1. TiPo (P6_3/mmc, No. 194), (11-20) surface, 7.4 Å film: r²SCAN+D3(BJ)+SOC density of states within about 0.4 eV of the Fermi level 0.920 states/eV per atom
2. VGa2Al8 (P-1, No. 2), Tl(Ga), 1 in 6: r2SCAN density of states within about 0.4 eV of the Fermi level 0.398 states/eV per atom
3. Ti2PtCuAl2 (P-6m2, No. 187), Hf(Ti), 1 in 16: AM05 (remark: doubtful: the cells may differ in a second way, such as a distortion that only some of them made, so their differences needn't come from the stated change) density of states within about 0.4 eV of the Fermi level 0.730 states/eV per atom
4. HfNb2P (Cmcm, No. 63), Ti(Hf), 1 in 6: vdW-DF2 density of states within about 0.4 eV of the Fermi level 0.567 states/eV per atom
5. Sc6O5 (C2/m, No. 12): HSE06 density of states within about 0.4 eV of the Fermi level 0.380 states/eV per atom
6. Rh5Pt7 (C2/m), Ir substituting for Pt (next to 6 Pt and 6 Rh), 1 in 21: r2SCAN density of states within about 0.4 eV of the Fermi level 1.506 states/eV per atom
7. NiP2 (Pnnm, No. 58): HISS density of states within about 0.4 eV of the Fermi level 0.106 states/eV per atom
8. Y2Ir3PtSi4 (C222), Sn substituting for Si (site 3 of 3), 1 in 12: r2SCAN density of states within about 0.4 eV of the Fermi level 0.415 states/eV per atom